an O vacancy near the interface of amorphous Hf0.5Zr0.5O2 on amorphous SiO2, 0.3 Å into the amorphous Hf0.5Zr0.5O2 from interface 1, total charge 0, reaction: the O vacancy + H2 → 2 H on its cations; RPBE (remark: one path at one site in one model; the H2 is bound to the site; the reactants have a lower arrangement; not checked against measurements); initial-state energy relative to the isolated neutral site and gas-phase H2: 0.86 eV
thermal ALD of Ir on Ir(211) from Ir(MeCp)(chd), then N2H4, doses: 10 Pa for 2 s then 100 Pa for 10 s, with 5 s purges, chd: 1,3-cyclohexadiene; a mean-field microkinetic model on r²SCAN+rVV10//rev-vdW-DF2 (worse than guessing on published processes) (remark: this model missed its lab check; every site acts as a step edge in the model; the precursor already loosens a ligand as it lands; the model has no sink for the precursor's carbon, so any that stays limits growth; no growth of Ir, with solid C favoured; that may be false, as this functional puts deposition too far uphill); net growth per cycle (GPC) of Ir at 200 °C: 0.13 atoms/nm²
OsAl (Pm-3m, cubic), Ni diffusion by exchange with a vacancy, Os sublattice, paired with V_Os, rich limits at the elemental references or the onset of spontaneous vacancy formation, other compounds not considered; DFT (r2SCAN) (remark: this method missed its lab check; an upper bound; diffusion in real samples may be far faster); activation energy of diffusion with equilibrium vacancies, Os-rich: 4.33 eV; activation energy of diffusion with equilibrium vacancies, Al-rich: 3.45 eV
rhombohedral LaAlO3 (R-3c), Co on Al's site, net spin 1 μB at charge +1 and 0 μB at charge 0; DD-r²SCAN (remark: a lower electronic state was found; such values missed their lab check); vertical emission energy for recombination of a conduction band electron with the defect in charge state +1: 4.11 eV; vertical absorption energy for exciting an electron from the defect at charge 0 to the conduction band: 5.76 eV; Eem for hole capture at q = 0 (vertical, if radiative): 0.49 eV; vertical optical transition energy for hole ionization at q = +1: 2.13 eV
4H-carborundum (P6_3mc, hexagonal), Sc-for-Si substitution complexed with interstitial C, quasi-cubic Si site, spin moment 0 μB in charge state +1 and 1 μB in charge state 0; hybrid DFT (HSE06) (remark: such values missed their lab check); lattice relaxation energy in charge state +1, starting from the relaxed structure of charge state 0: 0.74 eV; Huang–Rhys factor S for relaxation in charge state +1 from the geometry of charge state 0: 18; effective vibrational quantum ħΩ at charge +1 along the generalized coordinate Q between charge states +1 and 0: 38 meV; lattice relaxation energy in charge state 0, starting from the relaxed structure of charge state +1: 0.71 eV; Huang–Rhys factor S for relaxation in charge state 0 from the geometry of charge state +1: 14; effective vibrational quantum ħΩ at charge 0 along the generalized coordinate Q between charge states +1 and 0: 45 meV
monolayer of MoS2, then modified (S replaced by 2 O: 5.7 per nm²), recoil ejection of SO3 from the surface, kick along the outward normal to the group SO3 as a whole with ligands that it shared with its neighbours, which has 1 S-O and 1 O-Mo bonds to the surface and whose S lies 0.71 Å below the highest atom, 1.40 nm² cell at 0 K; r²SCAN molecular dynamics (remark: not checked against measurements; may be off, as the trajectory didn't conserve energy well; the threshold for a recoil of one of its atoms alone could be quite different); recoil energy at the ejection threshold: 1.90 eV; ratio of threshold recoil energy to frozen-atom removal energy: 0.58
second transition state in the aqueous oxidation of the Si-Ge bond of SiH2(OH)-GeH3 (a cluster model of SiGe) by H2O2 with F⁻, 3 further explicit waters, etchant at 1 mol/L, its parts already together, multistep oxidation; at this point: 2 H transfers; ωB97M-V/SMD//B3LYP-D4; Si-Ge Wiberg bond order (bond to the leaving group): 0.91; IAO atomic charge at the Si centre: 0.90 e; IAO partial charge of the leaving germanium atom: 0.14 e
the reaction TiCl4* → TiCl3* + Cl* on Si-terminated C54-TiSi2(111) precovered with 17.6 H per nm², 1.36 nm² cell; harmonic transition-state theory on rev-vdW-DF2 (remark: this method missed its lab check on clean surfaces' barriers; the surface itself rearranges; the layer has a lower arrangement that the search missed; the barrier may be too high, as the path starts above the reactants' lowest state; the search may have missed a lower arrangement of the layer; may include a further rebuilding of the surface; may be too fast, as any rise to the separated fragments isn't counted); decadic logarithm of the forward rate coefficient in s⁻¹ at 200 °C: 4.1; decadic logarithm of the forward rate coefficient in s⁻¹ at 300 °C: 5.5; decadic logarithm of the forward rate coefficient in s⁻¹ at 400 °C: 6.5
(101)-oriented alpha-cristobalite SiO2 with 4.9 Q3 Si-OH surface sites per nm², band of the C-C stretch of CH3 bonded to C (the lower in wavenumber of 2 such; one mode per cell) at the reacting site after the step O-H* + Ru(EtCp)(dmpd) → O-Ru(dmpd)* + EtCpH (dmpd = 2,4-dimethylpentadienyl), 1.6 nm² supercell; rev-vdW-DF2 (remark: the product may have lower forms); mean length of the bonds involved in the stretch: 1.507 angstrom
NO/Ru(0001) precovered with dmbd at a density of 1.3 nm⁻², 1.59 nm² cell, dmbd: 2,3-dimethylbutadiene; r²SCAN+rVV10//rev-vdW-DF2 (remark: the same calculation in rev-vdW-DF2 missed its lab check on clean surfaces; the clean surface's cell may differ in width); adsorption energy difference from the bare surface (positive if weaker): -0.13 eV
V_As near the Al2O3/As-terminated In0.5Ga0.5As(001) interface, depth 6.8 Å into In0.5Ga0.5As from interface 1 (top As-terminated In0.5Ga0.5As(001)/Al2O3 interface), bonded to 2 Ga and 2 In; TASK (remark: one site in one model; one charge is only metastable; includes a wider rearrangement of the stack; the same calculation in HSE06 missed its lab check); Fermi level position above the In0.5Ga0.5As VBM where the stable charge state changes between -1 and -2: 1.01 eV
gas-phase formation of Si(CH3)2(NH2)2 and CH4 from Si(CH3)3(NH2) and NH3 by protonolysis; PW6B95-D3(BJ)//ωB97X-D3(BJ); enthalpy change of the reaction at 298 K: -68.4 kJ/mol
the aqueous cleavage of the Ti-O bond of Ti(OSiH3)2(OH)-OSiH3 (a cluster model of a silicate of Ti) by H2O2 (keeping its O-O bond), 3 further explicit waters, etchant at 1 mol/L, a path on which the metal first binds the new group; ωB97M-V/SMD//B3LYP-D4 (remark: this method missed its lab check; in ωB97M-V/SMD it lies below a neighboring minimum, so is no barrier from that side; includes the metal's uptake of water; the metal may hold too few waters; forms with a further bridge, which can be much lower, were left out); free energy of the H-transfer transition state TS4 relative to the isolated reactants at 25 °C: 10.0 kJ/mol
α-aluminum(III) oxide (R-3c, rhombohedral), C-for-Al substitution complexed with a C-for-O substitution, spin-1/2 center with charge 0 and roughly C1 symmetry; hybrid DFT (HSE06); total aluminum spin population: 0.09 electrons; total carbon spin population: 0.70 electrons; total oxygen spin population: 0.21 electrons
bare (110)-oriented molybdenum surface, Cl atom (in Cl2W; bonded to W, and to 3 Mo of the surface) of reacted WCl6 (split into Cl2W (on Mo) and 4 × Cl (on Mo)), adsorption density 0.89 nm⁻²; RPBE ΔSCF on r²SCAN+rVV10 geometries (remark: its lab check passed, but had no case like this; other products may be lower); Cl 2p3/2 BE (vs. EF, one-point calibration to experiment): 199.84 eV
reaction Rh(cod)(Cp)* → Rh(cod)* + (Cp)* on Rh(111) precovered with 7.6 CO per nm², 1.57 nm² cell, cod: 1,5-cyclooctadiene; harmonic transition-state theory on RPBE//rev-vdW-DF2 (remark: the path may rise further; any barrier to entering the layer is left out; only an estimate, as no saddle converged; may be too fast, as any rise to the separated fragments isn't counted); log10(sr) at 300 °C, with sr the reactive sticking coefficient without blocking by the layer: -11.2
hydrogenated amorphous silicon-carbon alloy (a-SiC:H) with 42 at.% H (model composition Si40C44H60), reaction Si-Si + CH3OH → Si-OCH3 + H-Si of one molecule with one Si-Si bond, at one 2.4 Å Si–Si bond chosen for both a low-energy transition state and a low-energy product, with the attacked Si bonded to 3 C and 1 Si and the leaving Si bonded to 3 C and 1 Si at 96°, 101° and 118° to the bond; PBE0-D3(BJ) on r²SCAN+rVV10 geometries (remark: the glass is a bond-switching model); calculated band gap Eg at Γ of the pristine host (no molecule present): 4.32 eV; calculated Γ-point band gap of the supercell in the pre-reaction complex: 4.32 eV; calculated supercell bandgap at the Γ point in the transition state: 4.36 eV; calculated zone-centre energy gap of the cell at the product geometry: 4.32 eV
carbon (C) (Fd-3m, cubic), Si_C at the extrinsic Frank partial, Burgers vector 1/3⟨111⟩, line along ⟨110⟩, fault plane (111), core structure: 5/7 ring, with every atom fourfold, one defect per 10.1 Å of line; HSE06 on r²SCAN geometries (remark: not checked against measurements); equilibrium charge state q at the dislocation core for EF = E_VBM + Eg/2: 0.00 e; most stable charge state in the bulk with the Fermi level at mid-gap: 0.00 e
the reaction H2* + Cl* → HCl* + H* on Al/Co-terminated CoAl(110) precovered with 7.7 Cl per nm², 0.91 nm² cell; optB88-vdW//rev-vdW-DF2 (remark: the same calculation in rev-vdW-DF2 missed its lab check on clean surfaces' barriers; DFT didn't follow the whole path); reverse activation energy relative to the separately adsorbed products: 0.52 eV
non-crystalline Al2O3 layer over a non-crystalline SiO2 underlayer, Si atom (bonded to 4 O at 1.56 to 1.77 Å; 2.7 Å from the defect's centre; 1.2 Å into the amorphous SiO2 from the interface) at an O vacancy (charge +2; 2.9 Å into the amorphous SiO2 from the interface) in a stack; HSE06 ΔSCF (remark: atoms' shifts narrowly missed their lab check; one small model of the interface; the frozen core made Si's shifts 12% too large in test molecules); Si 2p binding energy shift relative to the average inside the defect-free amorphous SiO2: 1.37 eV
reaction Al(EtCp)(CH3)2* → Al(EtCp)(CH3)* + CH3* on Al/Ru-terminated RuAl(110); RPBE//rev-vdW-DF2 (remark: the top lies below the separated reactants or products); apparent activation barrier, referenced to the gas-phase reactant: -0.80 eV
am-HfO2 with a surface OH concentration of 6.7 per nm², surface O atom (bonded to H and Hf, and to Al of the adsorbate; accepting an H bond from O; 2.0 Å below the adsorbate-free surface's top heavy atom) beside the adsorbed product of the step O-H* + AlMe2(OiPr) → O-AlMe(OiPr)* + CH4, adsorption density 0.84 nm⁻²; HSE06 ΔSCF on r²SCAN+rVV10 geometries (remark: its lab check passed, but had no case like this; one small patch, and a learned potential made the glass; the product may have lower forms); O 1s BE (vs. E_vac of the adsorbate-free surface, one-point calibration to experiment): 536.67 eV; O 1s BE shift from the substrate signal: 2.32 eV
anatase TiO2 (I41/amd) with H at 1.56% of the O positions and a dopant density of 9.1 × 10²⁰ /cm³, periodic neutral impurities, r2SCAN lattice of the undoped host, spin-orbit coupling neglected; DFT (r2SCAN) (remark: the same calculation in HSE06 missed its lab check); cc component of the optical mass tensor for undoped host bands rigidly filled to the same electron density: 6.14 m_0; optical mass tensor component normal to c for undoped host bands rigidly filled to the same electron density: 0.615 m_0
water attack on the Si-O bond of Si(OH)2-O in the Si(OH)2O(SiH2O) ring (cluster model for strained SiO2), aided by NH3, in aqueous solution, with 3 extra explicit water molecules and 1 M etchant, via an associative route; ωB97M-V/SMD//B3LYP-D4 (remark: this method missed its lab check); ΔG of the reactant complex vs. separated reactants (25 °C): 6.9 kJ/mol; free energy of TS1 (Si–O formation with H transfer) relative to the isolated reactants at 25 °C: 22.5 kJ/mol; ΔG(INT) vs. separated reactants (adduct, 25 °C): -26.4 kJ/mol; Gibbs free energy of TS2 (Si–O bond cleavage) relative to the separated reactants at 25 °C: -19.3 kJ/mol; Gibbs free energy change from the separated reactants to the product complex at 25 °C: -79.3 kJ/mol
substitutional fluorine impurity (F_O) in an amorphous oxide of In and Zn in the atomic ratio 1:5, O site, d(O–Zn) = 1.96, 1.98, 2.00 Å and d(O–In) = 2.23 Å in the defect-free cell; HSE06 (relaxed in HSE06) (remark: a learned potential made the glass; not checked against measurements; one site in one model); Fermi level, counted upwards from the conduction band minimum, at which the ion takes two electrons and parts into a neutral O vacancy and a distant ion (charge +1): 0.95 eV
CH3C(CH2)CH3 on Si-terminated Mo3Si(110) with 14.8 N atoms per nm² preadsorbed, 1.35 nm² surface supercell; rev-vdW-DF2 (remark: the surface itself rearranges; the layer rearranges into a lower form than its reference; the layer has a lower arrangement that the search missed; may include a further rebuilding of the surface); d(C_ads–Si_surf), shortest: 2.21 angstrom; max. C-C bond length (adsorbate): 1.49 angstrom
an O vacancy with 2 La in place of 2 Hf beside it near the interface of orthorhombic HfO2(100) on amorphous SiO2, 0.3 Å into the orthorhombic HfO2 from interface 1; HISS (remark: one site in one model; involves a charge at which the stack's own anions bond to each other; the same calculation in HSE06 missed its lab check); Et − EV (+2/0, o-HfO2): 1.91 eV
Mn_4 cluster on the clean TiC(100) surface, best structure from the search, no reaction with the substrate; DFT (PBEsol) (remark: the same calculation in r2SCAN+rVV10 missed its lab check); binding energy per atom relative to isolated adatoms (positive = bound): 1.06 eV; energy required to detach a single atom from the cluster onto the bare surface as an isolated adatom: 2.07 eV; Eb/n relative to isolated gas-phase atoms (positive = bound): 3.52 eV; energy to split into supported clusters of 2 and 2 atoms: 2.38 eV
gas-phase ligand-exchange reaction ReF6 + SiH2Cl2 → ReClF5 + SiH2ClF; transition-state theory with Eckart tunneling on PBE0-D3(BJ)//ωB97X-D3(BJ) (remark: not checked against measurements; strong spin-orbit coupling is left out); log10 of the high-pressure-limit rate constant (cm³ molecule⁻¹ s⁻¹) at 100 °C: -30.4; log10 of the high-pressure-limit rate constant (cm³ molecule⁻¹ s⁻¹) at 200 °C: -27.2; log10 of the high-pressure-limit rate constant (cm³ molecule⁻¹ s⁻¹) at 300 °C: -25.0; log10 of the high-pressure-limit rate constant (cm³ molecule⁻¹ s⁻¹) at 400 °C: -23.5
bare TiN(100), surface Ti atom (bonded to 5 N, and to O of the adsorbate; level with the adsorbate-free surface's top heavy atom) beside intact adsorbed WOCl4, coverage 0.86 per nm²; PBEsol ΔSCF on r²SCAN+rVV10 geometries (remark: its lab check passed, but had no case like this); Ti 2p3/2 BE shift from the substrate signal: 0.22 eV
amorphous In-Ga-Zn oxide (In:Ga:Zn = 2:1:2), O atom (of a hydroxyl; neighbours Zn at 2.03 Å (which has 5 O), Zn at 2.20 Å (4 O), In at 2.28 Å (5 O); H at 0.968 Å; 0.97 Å from the defect) at interstitial H (charge +1; as a hydroxyl; nearest metals Zn at 2.5 Å, Zn at 2.6 Å, In at 2.8 Å, In at 2.8 Å and In at 3.2 Å); r²SCAN with a full core hole (remark: such values missed their lab check; a learned potential made the glass; includes a lasting rearrangement of the glass); O K-edge absorption onset shift relative to the same atom without the defect: 1.08 eV; defect-induced shift of the same atom's O K-edge absorption centroid: 0.62 eV
bare (0001)-oriented cobalt surface, ordered monolayer of the thiol C11H25NS (R-SH → RS* + ½ H2, R = 11-aminoundecyl); r²SCAN+rVV10 on rev-vdW-DF2 geometries (remark: not checked against measurements; a small difference, which magnifies errors); differential reaction energy per molecule from 3.81 to 4.76 molecules/nm² (negative = favorable): -2.6 eV; differential reaction energy per molecule from 4.76 to 5.44 molecules/nm² (negative = favorable): -2.9 eV